DFT results

## rhombohedral Ca3 Co1 Gd1 O6 (No. 167)
PBE+U results
volume: 13 Å³ per atom

## tetragonal Ir5 Sn7 (No. 107), under uniaxial strain of +3% in the [001] direction, other dimensions fixed
DFT-PBE results
remark: doubtful
density of states within about 0.4 eV of the Fermi level: 0.383 states/eV per atom

## rhombohedral Al1 Ga1 Mg1 S4 (No. 160)
DFT (LDA) results
volume: 19 Å³ per atom

## orthorhombic Eu1 Ni4 Si2 (No. 62)
PBE+U results
lattice constant a: 11.41 Å
lattice constant b: 3.871 Å
lattice constant c: 8.985 Å

## AlN, sheet, +1.6% uniaxial strain along a shortest lattice vector, other dimensions held
PET-OMAD-S (machine-learned potential) results
energy relative to the unstrained cell: 4.583 meV/atom
uniaxial stress, positive in tension: 2.175 N/m

## rhombohedral C1 Ga1 Ge1 Ta1 (No. 160)
revPBE results
density of states within about 0.2 eV of the Fermi level: 0.384 states/eV per atom
mean Fermi velocity: 6.840 10⁵ m/s

## monoclinic Ga3 Gd1 O6 (No. 8)
DFT-PBEsol results
hole mass (harmonic mean over directions): 1.491 m_e
largest spin moment on one atom: 6.769 μB

## monoclinic C4 Mo1 Nb1 Ta2 (No. 8)
optB88-vdW results
remark: doubtful: it includes the strain energy of another functional's geometry
formation energy: -0.5 eV per atom

## rhombohedral C1 Hf1 N1 Nb1 (No. 160), +3% biaxial strain parallel to (0001)
DFT-PBEsol results
lattice constant a: 3.259 Å
lattice constant c: 15.22 Å
density: 10.58 g/cm³
mean distance to the nearest neighbour: 2.257 Å
shortest distance from C to its first shell of neighbours: 2.238 Å
longest distance from C to its first shell of neighbours: 2.273 Å

## MgSiO3 (Pnma)
DFT-PBE results
energy relative to the P21/c structure: 214.6 meV/atom

## In2O (Pn-3m)
DFT-HSE06 results
computed band gap: 0.0 eV

## triclinic S1 Se5 (No. 1)
r2SCAN+D3(BJ) results
volume: 27 Å³ per atom